| formula | case | theory | remark | result |
|---|---|---|---|---|
| clean Cu(111) | inhibitor layer of benzaldehyde (bound by benzaldehyde → C7H5O* + ½ H2), 1.48 nm² surface unit cell | optB88-vdW//r2SCAN+rVV10 | r2SCAN+rVV10 missed its lab check on layers' densities and losses; the full layer is unfavourable at 200 °C and 100 Pa; this layer may not form | coverage-dependent reaction energy per added molecule (4 to 4.7 molecules per nm²) 0.10 eV; coverage-dependent reaction energy per added molecule (4.7 to 5.4 molecules per nm²) 1.88 eV |
| a-Al₂O₃ with an OH site density of 7.2 sites/nm² | inhibitor layer of acetic acid (bound by AcOH + OH* → C2H3O2* + H2O), 1.11 nm² surface unit cell | optB88-vdW//r2SCAN+rVV10 | r2SCAN+rVV10 missed its lab check on layers' densities and losses; one patch of a glass that a learned potential made; the full layer is unfavourable at 200 °C and 100 Pa; the slab has a lower form | coverage-dependent reaction energy per added molecule (4.5 to 5.4 molecules per nm²) -0.04 eV; coverage-dependent reaction energy per added molecule (5.4 to 6.3 molecules per nm²) 0.32 eV |
| clean (001) surface of monoclinic HfO₂ | ordered monolayer of the amine C8H19N (R-NH2 → RNH2*, R = octyl) | rev-vdW-DF2 | not checked against measurements; a small difference, which magnifies errors; at one density or more, includes a rearrangement of the surface | differential reaction energy per molecule from 2.53 to 3.79 molecules/nm² (negative = favorable) -1.8 eV |
| methylated amorphous SiO2 (a model of SiOCH), with 2.8 Si-CH3 and 1.4 OH per nm² | inhibitor layer of FC6H4NH2 (bound by FC6H4NH2 → C6H5NF* + H*, opening a bond of the surface), 1.45 nm² cell | optB88-vdW//r2SCAN+rVV10 | r2SCAN+rVV10 missed its lab check on layers' densities and losses; one patch of a glass that a learned potential made; the slab may have a lower form; this layer may not form | coverage-dependent reaction energy per added molecule (0 to 0.7 molecules per nm²) -1.02 eV; coverage-dependent reaction energy per added molecule (0.7 to 1.4 molecules per nm²) -1.01 eV; coverage-dependent reaction energy per added molecule (1.4 to 2.1 molecules per nm²) -0.38 eV; coverage-dependent reaction energy per added molecule (2.1 to 2.8 molecules per nm²) -0.45 eV; coverage-dependent reaction energy per added molecule (2.8 to 3.4 molecules per nm²) -0.55 eV; coverage-dependent reaction energy per added molecule (3.4 to 4.1 molecules per nm²) -0.20 eV |
| clean W(110) | inhibitor layer of butylsilane (bound by SiH3(nBu) → SiC4H11* + ½ H2), 1.48 nm² surface unit cell | rev-vdW-DF2//r2SCAN+rVV10 | r2SCAN+rVV10 missed its lab check on layers' densities and losses | coverage-dependent reaction energy per added molecule (0 to 0.7 molecules per nm²) -2.52 eV; coverage-dependent reaction energy per added molecule (0.7 to 1.3 molecules per nm²) -2.62 eV; coverage-dependent reaction energy per added molecule (1.3 to 2 molecules per nm²) -2.59 eV; coverage-dependent reaction energy per added molecule (2 to 2.7 molecules per nm²) -2.50 eV; coverage-dependent reaction energy per added molecule (2.7 to 3.4 molecules per nm²) -2.90 eV; coverage-dependent reaction energy per added molecule (3.4 to 4 molecules per nm²) -3.38 eV |
| clean Mo(110) | ordered monolayer of the amine C12H27N (R-NH2 → RNH2*, R = dodecyl) | r2SCAN+rVV10 on rev-vdW-DF2 geometries | not checked against measurements; a small difference, which magnifies errors | differential reaction energy per molecule from 3.58 to 4.09 molecules/nm² (negative = favorable) -1.5 eV; differential reaction energy per molecule from 4.09 to 4.77 molecules/nm² (negative = favorable) -1.6 eV |